First-principles data

At the HSE06 hybrid DFT level, Au3Si (Cmmm, orthorhombic) shows a computed E_g of 0.00 eV.
As measured, Al0.5In0.5N (alloy, wurtzite, P63mc) has an optical gap of 2.56 eV (film, sputtered on sapphire, degenerate n-type 10^20-10^21 cm-3, Burstein-Moss shifted). According to GGA-PBEsol, InAlN2 (P3m1) has a computed E_g of 0.93 eV.
At the evGW@r2SCAN level, MgHg2WN4 (I-42m, tetragonal) shows a computed E_g of 0.98 eV.
According to r2SCAN meta-GGA, RbMgSbCl6 (P312, trigonal) has a computed E_g of 3.77 eV.
According to HISS, RaMg2SeS2 (Immm, orthorhombic) has a computed E_g of 3.31 eV.
According to HSE06 hybrid DFT, Zr2PdAu (Fm-3m, cubic) has a computed E_g of 0.00 eV.
At the HISS+SOC level, MgSc3Cu2 (P4/mmm) (on the lattice of MgSc3Ru2) shows a computed E_g of 0.00 eV.
According to HISS, ordered Be2Zr0.5Ti0.5 (Immm, orthorhombic) (+1% biaxial strain parallel to (001), zero out-of-plane strain) has a computed E_g of 0.00 eV.
At the DFT-LDA level, Cu6SnWSe4S4 (Imm2, orthorhombic) ((010) plane strained biaxially by +2.4%) (remark: doubtful: the gap is so narrow that the bands may be crossed or inverted) shows a computed E_g of 0.11 eV.
According to HSE06 hybrid DFT, Cd2La2CuAgP4 (Cm) has a computed E_g of 0.80 eV.
At the DFT-LDA level, Co3Rh (Pm-3m, cubic) (cell parameters taken from Ir3Rh) shows a computed E_g of 0.00 eV.
At the HSE06 hybrid DFT level, Cd4S2SeTe (R3m) shows a computed E_g of 0.78 eV.